Compound, Symmetry, System, Theory, Remark, Result
Pd, Fm-3m, "O migration by the interstitial mechanism, at the highest saddle for diffusion in three dimensions, O next to 3 Pd", r2SCAN meta-GGA, "run without spin, though r2SCAN would give the crystal moments; rough, from a coarse k-mesh", relaxation volume 13.0 Å³
the gas-phase dissociative ionization e⁻ + TeMe(SMe) → Te(SMe)⁺ + CH3 + 2 e⁻, -, -, B2GP-PLYP-D3(BJ)//ωB97X-D3(BJ), not checked against measurements; a ground state's spin is unsure, thermochemical threshold energy at 0 K 10.20 eV
Cu3Al, Pmmn, "r2SCAN structure, axes a < c < b", r2SCAN + Boltzmann transport with a constant mean free path, not checked against measurements, "transverse orbital magnetoresistance Δρ/ρ (averaged over three axes, with field times mean free path at 100 T nm) 1.8 %; transverse orbital magnetoresistance Δρ/ρ (averaged over three axes, with field times mean free path at 1000 T nm) 37 %; longitudinal orbital magnetoresistance Δρ/ρ (averaged over three axes, with field times mean free path at 100 T nm) 0.84 %; longitudinal orbital magnetoresistance Δρ/ρ (averaged over three axes, with field times mean free path at 1000 T nm) 15 %"
"AlN(10-10), with one OH on each top Al and one H on each top N, after adsorbing 4.3 HF per nm²", -, 0.93 nm² supercell, r2SCAN+rVV10, "a rebuilt layer, which a real surface needn't reach; the starting surface has a lower form", mean Bader charge (added F bonded to 1 Al) -0.90 e; mean F-Al bond length (added F bonded to 1 Al) 1.701 Å
extra Ir atom in fluorosilicate glass (SiOF) with 7% F, -, "most stable site in each amorphous cell, cell-averaged", PBEsol on r2SCAN geometries, not checked against measurements; the glass is a bond-switching model; inside a band, transition level above valence band (+3/+2) -0.84 eV
"two-step (AB) thermal ALD of Mo on single-crystal Mo(321), A = MoCl4, B = B2H6", -, "doses: 10 Pa for 2 s then 100 Pa for 10 s, with 5 s purges", a mean-field microkinetic model on r2SCAN+rVV10//rev-vdW-DF2 (worse than guessing on published processes), "this model missed its lab check; every site acts as a step edge in the model; saturation is unsure, as dense layers rebuild the surface; no growth of Mo, with solid MoB favoured; that may be false, as this functional puts deposition too far uphill", net Mo growth per cycle (100 °C) 0.00 atoms/nm²
beta-Si3N4, P63/m, "vacancy of Si, charge -1, spin 1/2, about C1 symmetry, nucleus: N with 3 Si at 1.74 to 1.75 Å, 2.59 Å from the atom with the most spin", PBEsol on HSE06 geometries, -, isotropic ¹⁴N hyperfine coupling a 8.48 MHz; axial ¹⁴N hyperfine coupling b (A∥ = a + 2b) 6.00 MHz; quadrupole coupling eQVzz/h of ¹⁴N -1.54 MHz; net spin on the atom (in its Voronoi cell) 0.114 electrons
hydroxylated m-ZrO2(-111) surface (4.5 bridging OH/nm²), -, "HfCl4 adsorbed on a full inhibitor layer of butylphosphonic acid (bound by BuPO3H2 + OH* → PC4H10O3* + H2O; 4.5 per nm²), surface cell area 1.33 nm²", transition-state theory on r2SCAN+rVV10, not checked against measurements; the reference layer relaxed to a lower form; with estimated vibrations, Arrhenius activation energy of molecular desorption (250 °C) 1.31 eV; log10 of the prefactor of molecular desorption in s⁻¹ (250 °C) 17.3; log10 of the rate constant of molecular desorption in s⁻¹ (150 °C) 1.6; log10 of the rate constant of molecular desorption in s⁻¹ (250 °C) 4.7; log10 of the rate constant of molecular desorption in s⁻¹ (350 °C) 6.7